DFT results

With HSE06 on r2SCAN geometries, we obtain for an O atom (bonded to 2 In and 1 Ga; to 2 In, 1 Ga and 1 Zn without the defect; 2.46 Å from the defect) at an O vacancy holding one H (charge +1; as H on metal; the missing O was bonded to 2 In, 1 Ga and 1 Zn; nearest metals In at 2.1 Å, Zn at 2.2 Å, Ga at 2.2 Å, In at 2.8 Å and Ga at 3.3 Å) in melt-quenched amorphous InGaZnO$_4$ (quench rate 3 K/ps) (remark: such values missed their lab check; a learned potential made the glass; includes a lasting rearrangement of the glass) a ¹⁷O quadrupole coupling C_Q (eQV_zz/h) of -3.39 MHz.